Simulation summary

Ga2Au3 (P-3m1) by DFT (PBEsol) => lowest ω_opt(Γ) (< 0 if imaginary) 47.93 1/cm
B11 CuTi, +1.5% shear, axes [100] and [001] by HSE06 hybrid DFT => lowest ω_opt(Γ) (< 0 if imaginary) 180.5 1/cm
Pt4MoV (Pmmm), in the NbMoPt4 lattice by PET-MAD-S 1.6 (machine-learned potential) => lowest ω_opt(Γ) (< 0 if imaginary) 67.05 1/cm
Al3GaYN5 (Imm2), in the InGaAl3N5 lattice by r2SCAN meta-GGA => lowest ω_opt(Γ) (< 0 if imaginary) 81.93 1/cm, average high-frequency dielectric constant 5.117, directionally averaged long-wavelength refractive index 2.262
CdLiPTe4 (I-4) by HSE12 => lowest ω_opt(Γ) (< 0 if imaginary) 28.58 1/cm
H4GeNCl3 (R3), 1 GPa by DFT-LDA => lowest ω_opt(Γ) (< 0 if imaginary) 62.56 1/cm
Mn2LaSi2 (I4/mmm) by DFT (PBEsol) => lowest ω_opt(Γ) (< 0 if imaginary) 152.8 1/cm
RuIrGe4 (P4/mmm) by DFT (PBEsol) => lowest ω_opt(Γ) (< 0 if imaginary) 81.82 1/cm